Computed values

| formula | symmetry | case | functional | remark | result |
|---|---|---|---|---|---|
| In2Al3Sb5 | I-4m2 | - | HSE06 hybrid DFT | - | calculated direct band gap 1.374 eV |
| ZrS | P4/nmm | - | r2SCAN meta-GGA | - | DOS within ~0.4 eV of EF 0.585 states/eV per atom |
| (100) InGaSSe surface | P2/m | d_slab = 18.9 Å | DFT-LDA | - | vacuum work function 4.7 eV |
| Ba2Fe3CuGa10 | Cm | - | DFT (PBEsol) | - | calculated E_gap 0.0 eV |
| (100) B2NP surface | P-4m2 | d_slab = 10.1 Å | HISS | - | calculated direct band gap 1.939 eV |
| Pd3Ni3Ag2Sn4 | P2/m | neutral V_Pd defect (14-fold site), 24-atom cell, μi = μi(pure element) | BEEF-vdW | doubtful: it includes the strain energy of another functional's geometry | E_f 0.6 eV |
| Pd3Au3Ag3In4Sn2 | R3 | - | DFT (PBEsol) | doubtful: the cell and its end members may not have kept one structure | formation energy referenced to the P3m1 phases of PdAuAgSn2 and PdAuAgIn2 -17.88 meV/atom |
| (11-20) MgCd2STe2 surface | P3m1 | d_slab = 4.4 Å | r2SCAN+D4 | - | E_vac − E_CBM 3.3 eV |
| Zn3S2Te | Imm2 | neutral V_Zn defect (next to 3 S and 1 Te), periodic cell with 30 atoms | DFT (PBEsol) | doubtful | net spin magnetisation per cell 0.289 μ_B; largest local spin magnetic moment μ_spin 0.044 μ_B |
| Y2ScWHf3N8 | C2/m | - | OFR2 | - | DOS within ~0.4 eV of EF 0.303 states/eV per atom |
| (001) Sc3GeS2 surface | Immm | d_slab = 22.3 Å | r2SCAN+SOC | doubtful: it includes the strain energy of another functional's geometry | E_surf 1.1 J/m² |
| Ba2LuWO6 | Fm-3m | Sr_Lu defect, 1 in every 4 substituted | HSE06 hybrid DFT | - | energy of substitution 1.5 eV |
| zincblende BN | - | F_N defect, 1 in every 16 substituted | TASK | - | reflectance at 589 nm 31.23 %; real part of the complex refractive index at 589 nm 0.957; k at 589 nm 1.318; real part of the complex refractive index at 193 nm 2.054; k at 193 nm 0.059 |
| Mg6Zn3HgS2Te8 | Cm | - | PET-MAD-S 1.6+D3(BJ) (machine-learned potential) | - | formation energy per atom -0.9 eV/atom |
| ScPd2In2 | P-3m1 | - | MS-PBEl | - | DOS within ~0.2 eV of EF 0.336 states/eV per atom |
| Sn2Si5C6Ge | Cm | - | r2SCAN+rVV10+SOC | - | DOS within ~0.4 eV of EF 0.090 states/eV per atom |